Calculated properties

* hexagonal tungsten bronze FeF3, at T = 300 K: r²SCAN+U frequency ω at which the normalized cumulative κ_L of 100 nm grains reaches 50% 94 cm⁻¹, frequency ω at which the normalized cumulative κ_L of 100 nm grains reaches 90% 355 cm⁻¹
* rhombohedral Ca4PtO6 (calcium platinum oxide) (space group R-3c, no. 167): DFT (r2SCAN) dominant Raman mode frequency 628 cm⁻¹, % of total integrated Raman intensity in the dominant peak 33, absolute Raman efficiency of the dominant peak 360 ×10⁻⁹ per cm per sr, sum of the scattering efficiencies of all Raman lines 1100 ×10⁻⁹ per cm per sr, average high-frequency dielectric constant ε_∞ 4.33
* hexagonal CoAuS2 (cobalt gold sulfide) (space group P63/mmc, no. 194): DFT (r2SCAN) largest phonon frequency in the Brillouin zone 437 cm⁻¹, phonon band center 256 cm⁻¹, Debye temperature from the first moment of the phonon density of states 491 K, largest phonon band gap 0 cm⁻¹, zero-point energy 47.6 meV atom⁻¹, c_v at 298 K 0.268 J/(g K)
* monoclinic CdZnTe2 (cadmium zinc telluride) (space group Cm, no. 8): HSE06 with spin–orbit coupling intrinsic electrical conductivity divided by the relaxation time at 900 K 0.00020 ×10¹⁸ per Ω m s
* monoclinic Ag5Al3 intermetallic (space group C2/m, no. 12): DFT (r2SCAN) superconducting T_c for a Coulomb pseudopotential of 0.10 0.00 K, superconducting T_c for a Coulomb pseudopotential of 0.16 0.00 K
* tetragonal SrSe3 (strontium selenide) (space group P-421m, no. 113): r²SCAN+rVV10 and r²SCAN (remark: signs depend on the cell's orientation) e14 coefficient -0.23 C/m2, e36 coefficient -0.19 C/m2
* orthorhombic CsGdZnTe3 (cesium gadolinium zinc telluride) (space group Cmcm, no. 63): r²SCAN+rVV10 root mean square displacement (RMSD) of Cs along the crystallographic a axis at 298 K 0.144 angstrom, r.m.s. amplitude of vibration of cesium parallel to the b axis at 298 K 0.143 angstrom, square root of the c-axis mean-square displacement (MSD) of Cs at 298 K 0.190 angstrom, root mean square displacement (RMSD) of Gd along the crystallographic a axis at 298 K 0.102 angstrom, r.m.s. amplitude of vibration of gadolinium parallel to the b axis at 298 K 0.136 angstrom, square root of the c-axis mean-square displacement (MSD) of Gd at 298 K 0.106 angstrom
* hexagonal DyCd2 intermetallic (space group P6/mmm, no. 191): DFT (r2SCAN) highest phonon energy ħω_max 20 meV